DFT results

[r²SCAN] La2Ti4Co3Ir in Amm2: mean separation ⟨d⟩ between cobalt and its 5 closest neighbors = 2.465 Å